Calculated properties

Formula & Space group & Case & Theory & Median ħω of optical transitions [eV] \\
\hline
InNbP2O8 & C2/m & at 9 GPa & r2SCAN & 1.088 \\